## MgGa2Te2Se2(10-1) in #5
r2SCAN+rVV10 results
surface energy per unit area: 0.57 J/m^2

## BaPtSi3 in #107
r²SCAN results
modulus of rigidity: 59 GPa
Young's modulus E: 146 GPa

## CsAuTe2Se(001) in #15
r2SCAN+rVV10 results
surface energy per unit area: 0.23 J/m^2

## clinobarylite (BaBe2Si2O7)
an optimally tuned hybrid (PBE-based) results
tuned amount of Fock exchange in the short range: 35.8 %
spread of the Wannier function used for tuning: 1.01 Å²

## CuAgAu2 in #123
LDA results
incompressibility: 178 GPa

## M'-holmium orthotantalate
HSE06 results
remark: 4f levels left out
calculated smallest direct gap: 6.12 eV

## triclinic tungstia in #2
r2SCAN+rVV10 results
separation between the STH level and the top of the valence band: 1.40 eV
self-trapping energy E_ST of a hole: 0.46 eV

## Ca2ScTaO6 in P21/c, (111) surface
GGA-PBEsol results
surface energy per unit area: 1.31 J/m^2

## ZnInAsTe in #160
HSE06 results
calculated energy gap: 1.02 eV

## NbFe3Ni12 in #123
r²SCAN results
atomic volume: 11.2 Å³ per atom

## Mg4Se3S in #160, substitutional arsenic impurity at the selenium site
r2SCAN+rVV10, against HSE06's band edges results
deepest defect level measured from the nearest band edge: 1.63 eV
donor transition level below the conduction band minimum: 3.08 eV
acceptor ionization energy ΔE_A from the valence band edge: 1.63 eV
classical energy barrier to non-radiative capture at the defect: 0.92 eV
acceptor-related photoluminescence band maximum ħω_max: 1.47 eV

## Mg3Hg2Se5(30-1) in #5
r2SCAN+rVV10 results
IP: 6.10 eV

## FeCoSn4 in #97
r²SCAN results
maximum on-site magnetic moment: 2.54 Bohr magnetons
net magnetization: 0.00 T
absolute value of the spin polarization at E_F: 0.00 %
E(lowest non-FM order) − E(FM): -7 meV per magnetic atom

## YMn2Si2 in I4/mmm, (116) surface
r²SCAN results
surface energy per unit area: 1.71 J/m^2

## ErNiAl4 in #63
r²SCAN results
incompressibility: 103 GPa

## Sc3Se2S in Immm
r²SCAN results
magnetic moment per atom: 0.00 μB/atom

## Mg2SnGeN4 in #31, start: r²SCAN
G₀W₀@r2SCAN results
lowest direct E_g^QP (G0W0 from r2SCAN): 3.08 eV
energy of the minimum direct gap above E_g in r²SCAN-based G₀W₀: 0.00 eV

## Cd4Te2SeS in I-42m
r²SCAN results
high-frequency dielectric constant ε_∞ (r2SCAN): 6.89

## Sr3Ni2Ga3 in #63
r²SCAN results
specific surface energy of the easiest face in its most favourable termination: 0.44 J/m^2

## ScPd4In3 in #139
r²SCAN results
incompressibility: 133 GPa

## hexagonal GaTe in P63/mmc
the study of doping limits (r2SCAN+rVV10, against HSE06's band edges) results
p-type pinning energy relative to the VBM: -1.15 eV

## Bi2Cd3Al2Te3 in #160
r2SCAN+rVV10 results
atomic volume: 33.4 Å³ per atom

## HgCd2Te2S in #36, neutral cadmium-site vacancy
r2SCAN+rVV10 results
net magnetic moment of the vacancy supercell relative to the pristine supercell: 0.00 Bohr magnetons

## MgIr6Si4 in #187
r²SCAN results
average surface energy of the equilibrium crystal shape: 2.08 J/m^2
relative area of the most exposed facet family in the Wulff construction: 51 %
flatness of the Wulff polyhedron: 1.136
elongation of the Wulff shape: 1
sphericity Ψ of the equilibrium particle shape: 0.96
energy of formation of a 5 nm nanocrystal: -0.453 eV atom⁻¹

## Ga2Si2O7 in #2
DD-r2SCANH with spin-orbit coupling results
bandgap difference (lowest direct − fundamental, DD-r2SCANH): 0.24 eV

## ZrTa3N6 in P21/m
r²SCAN results
crystal density: 11.63 g/cc
energy above the lowest-energy combination of other phases: 47 meV per atom
energy of cohesion: 7.19 eV atom⁻¹
total density of states (TDOS) at E_F: 0.13 per eV per atom

## YPdAg(210) in #62, slab: large
RPBE results
RPBE adsorption energy of H: -0.33 eV
RPBE adsorption energy of S: -2.002 eV
RPBE adsorption energy difference E_ads(H) − E_ads(S): 1.67 eV

## Ti2CuSb3 in P-4m2
r2SCAN+rVV10 results
modulus of rigidity: 56 GPa
Young's modulus E: 143 GPa

## ScCuGe(20-21) in #189
r²SCAN results
vacuum work function: 4.05 eV

## KNb3O8 in Cmcm
r²SCAN results
incompressibility: 68 GPa

## Zr31VN32 in Pm-3m
r²SCAN results
magnetic moment per atom: 0.00 μB/atom

## NdNi2In in Pmma
r²SCAN results
modulus of rigidity: 38 GPa
Young's modulus E: 101 GPa